ScMgGe2 [Amm2, orthorhombic], +0.8% biaxial strain in the (001) plane; DFT-PBEsol; distance from Sc to its farthest first-shell neighbor: 3.000 Å; out-of-plane strain normal to (001): -0.360 %